{"compound": "a free-standing (011) film of 8 cation layers cut from polar orthorhombic (Pca21) HfO2", "system": "polar axis c, at -1.5% biaxial strain, bare, faces named by its polarization as cut", "method": "one-shot HSE06 on r2SCAN+rVV10 orbitals and geometries", "remark": "not checked against measurements", "E_bulk(parent crystal, same strain) − E_bulk(monoclinic P21/c, unstrained) [meV per cation]": 93.2}
{"compound": "free-standing (100) slab of polar orthorhombic (Pca21) ZrO₂ with 6 cation layers", "system": "polarization axis c, +1.5% applied biaxial strain, adsorbate-free", "method": "PBEsol on r2SCAN+rVV10 geometries", "remark": "not checked against measurements", "E_bulk(parent crystal, same strain) − E_bulk(monoclinic P21/c, unstrained) [meV per cation]": 77.9}
{"compound": "a free-standing (101) film of 8 cation layers cut from polar orthorhombic (Pca21) Hf0.5Zr0.5O2", "system": "polar axis c, Hf and Zr in alternate planes, at +1.5% biaxial strain, bare", "method": "HSE06 on r2SCAN+rVV10 geometries", "remark": "not checked against measurements", "E_bulk(parent crystal, same strain) − E_bulk(monoclinic P21/c, unstrained) [meV per cation]": 83.5}